DFT results

optB88-vdW//rev-vdW-DF2 run on surface reaction CCN* → C2* + N* on the Ni-terminated δ-Ni₂Si(100) surface (axes b < a < c) (remark: not checked against measurements) finished: ΔE of reaction with adsorbates at infinite separation = 0.22 eV